Simulation summary

According to LAK on r2SCAN geometries, an O atom (bonded to 1 In and 3 Ga; to 1 In and 2 Ga without the defect; 2.85 Å from the defect) at interstitial H (charge -1; as H on metal; nearest metals Ga at 1.5 Å, In at 2.5 Å, Ga at 2.6 Å, Ga at 3.1 Å and In at 3.4 Å) in amorphous In-Ga oxide (In:Ga = 2:1) (remark: such values missed their lab check; a learned potential made the glass; usually not the lowest form at this charge; includes a lasting rearrangement of the glass) has a C_Q(¹⁷O) of 3.68 MHz.